DFT results

1. tetra-auricupride (AuCu), (101)-oriented surface: r²SCAN work function 4.97 eV
2. antiperovskite InLa<sub>3</sub>N (111) in Pm-3m, no. 221: r2SCAN+rVV10 work function 3.29 eV
3. BaNiP in Pnma, (101) surface, no spin: r²SCAN work function 1.75 eV
4. IrSnZr (10-10) in P-62m, no. 189: r²SCAN work function 3.95 eV
5. B2 IrAl in Pm-3m, (210) surface: PBE work function 4.55 eV
6. RuB in P-6m2, (11-21) surface: r²SCAN work function 4.48 eV
7. In<sub>2</sub>LiPt (111) in Fm-3m, no. 225: r²SCAN work function 3.50 eV
8. AsLaNiO (112) in P4/nmm, no. 129, non-spin-polarized: PBE work function 3.46 eV
9. B2 PtSc (111) in Pm-3m, no. 221: PBE work function 3.56 eV
10. BaIrP (100) in P2<sub>1</sub>3, no. 198: r2SCAN+rVV10 work function 2.37 eV
11. B2 AsTh (210): PBE work function 3.11 eV
12. KRh2Sb2 in I4/mmm, (001) surface: r2SCAN+rVV10 work function 1.44 eV
13. BaIn<sub>3</sub>Y<sub>2</sub> (001) in P4/mmm, no. 123: PBE work function 1.95 eV
14. DyNiGe2 in Cmcm, (111) surface, no spin: r²SCAN work function 3.96 eV
15. Ag<sub>2</sub>BaGe<sub>2</sub> (101) in I4/mmm, no. 139: r²SCAN work function 2.35 eV
16. CsPt2P2 in I4/mmm, (103) surface: r²SCAN work function 3.23 eV
17. BaPt<sub>2</sub> (0001) in P6/mmm, no. 191: r2SCAN+rVV10 work function 1.64 eV
18. Ca2Pt3Ga in R-3m, (0001) surface: r²SCAN work function 2.78 eV
19. CoTeTi (110) in F-43m, no. 216, non-spin-polarized: r2SCAN+rVV10 work function 4.05 eV
20. Ba3TiTe5 in Imm2, (010) surface: r2SCAN+rVV10 work function 2.50 eV
21. BaRh (10-10) in P6<sub>3</sub>/mmc, no. 194: PBE work function 1.94 eV
22. Au<sub>2</sub>Mg<sub>3</sub>Pd<sub>2</sub> (107) in I4/mmm, no. 139: r²SCAN work function 4.19 eV
23. Rb<sub>2</sub>Si<sub>12</sub>Yb<sub>5</sub> (001) in P-4m2, no. 115: r2SCAN+rVV10 work function 2.23 eV
24. AcTe (110) in Pm-3m, no. 221: PBE work function 2.43 eV